When BaAu2In2 [I4/mmm] is calculated with r²SCAN, the crystal density is 9.637 g/cm3, the mean nearest-neighbour (NN) spacing is 2.977 angstrom, the unit cell dimension a is 4.660 angstrom, the unit-cell parameter c is 12.08 angstrom and the ⟨dNN⟩ (In site, 4-fold coordination) is 2.832 angstrom. We ran r²SCAN on NaTlTe2 [R-3m] and found that its crystal density is 6.325 g/cm3, its mean nearest-neighbour (NN) spacing is 3.129 angstrom, its unit cell dimension a is 4.368 angstrom, its unit-cell parameter c is 23.00 angstrom and its ⟨dNN⟩ (Te site, 6-fold coordination) is 3.169 angstrom.